Simulation summary

ZnZrO3 in I4/mcm | r²SCAN | cell volume per atom: 12 Å³/atom
FeSeO in P21/c, pressure: 15 GPa | HSE06 | cell volume per atom: 11 Å³/atom